First-principles data

Calculations on the gas-phase dissociative ionization e⁻ + Ga(MeCp)Me2 → Ga(MeCp)Me⁺ + CH3 + 2 e⁻ with r2SCAN-D4//ωB97X-D3(BJ) (remark: not checked against measurements) yield a thermochemical threshold at 0 K of 8.25 eV. With scalar-relativistic ωB97M-V, we obtain for the Cd + I system (two neutral atoms in free space) (ΔE = E_pair − ΣE_atom, lowest electronic state identified) (remark: not checked against measurements) a V(r = 1.4 Å) of 51.92 eV, a V(r = 1.5 Å) of 34.41 eV, a V(r = 1.6 Å) of 22.74 eV, a V(r = 1.8 Å) of 9.433 eV, a V(r = 2 Å) of 3.183 eV and a V(r = 2.2 Å) of 0.316 eV.